1. AgAu₅Sc₆(010) surface in #65, 14.3 Å film: r2SCAN meta-GGA mean distance to the nearest neighbour 2.834 Å, distance between the film's outermost nuclei 12.19 Å, shortest distance between two atoms 2.765 Å